Crystal  Space group  System  Functional  Remark  Result
Mo5Ru  P4/mmm  -  r²SCAN  -  volume 15.4 Å³/atom
HfSnO4  Cmmm  at 9 GPa  r²SCAN  -  longest distance from Sn to its first shell of neighbours 2.057 Å; change in volume -3.710 %
orthorhombic ordered Cd₀.₅Mg₀.₅S  Pmn2₁  +1.2% strain applied along the [001] axis  CHGNet 0.3.0+D3(BJ) (machine-learned potential)  -  volume 23.7 Å³/atom
Co4ZrTaSi4  Cmmm  +1.6% biaxial strain in the (001) plane  r²SCAN  -  volume 13.1 Å³/atom
K2PbGeBr6  R3  at 1.5 GPa  PET-MAD-S 1.6 (machine-learned potential)  -  lowest optical phonon at the zone centre (negative if imaginary) 28.99 cm⁻¹
monoclinic ordered Hg₀.₅Zn₀.₅Se₀.₇₅Te₀.₂₅  Cm  -  PET-MAD-S 1.6 (machine-learned potential)  without LO-TO splitting  highest zone-center phonon 210 cm-1
Mg4Pt3AuGa2  C2  +2% biaxial strain in the (001) plane  WC  -  volume 18.2 Å³/atom
Al6PAs5  C222  -1.5% biaxial strain in the (001) plane  GGA-PBEsol  -  calculated smallest direct gap 1.350 eV
tetragonal ordered Ba₀.₅Sr₀.₅Mo₀.₅W₀.₅O₄  I4̄m2  -  r²SCAN  -  mean electronic relative permittivity 2.963; long-wavelength refractive index (mean over directions) 1.721; birefringence (extraordinary less ordinary index) 0.096
orthorhombic CaB₂S₄  Cccm  -  DFT-LDA  -  volume 16.9 Å³/atom
tetragonal ScZr₂MgN  P4/mmm  in the unit cell of ScZr₂ZnN  r²SCAN  -  density of states within about 0.2 eV of the Fermi level 0.412 states/eV per atom
tetragonal ordered Hf₀.₅Ti₀.₅TaGe  I4mm  -  HSEsol+SOC  -  calculated band gap 0.00 eV